DFT results

Calculations on Y2Ga3N5 [Imm2] with PET-MAD-S 1.6 (machine-learned potential) yield a volume of 12.7 Å^3/atom.